First-principles data

## pristine W(110), reaction HfCp(OMe)3 → Hf(OMe)3* + C5H5* (HfCp(OMe)3 = (cyclopentadienyl)trimethoxohafnium), surface cell area 1.13 nm²
RPBE//r²SCAN+rVV10 results
remark: not checked against measurements
reaction energy (from the separated reactants to the adsorbed products, with the surface annealed): -0.99 eV